DFT results

At the r2SCAN+rVV10 level, Re incorporated on the Ge sublattice (ReGe) in manganese cobalt germanide Mn2CoGe (F-43m) (1 of 8 replaced) (remark: doubtful) shows a substitution energy of 0.81 eV.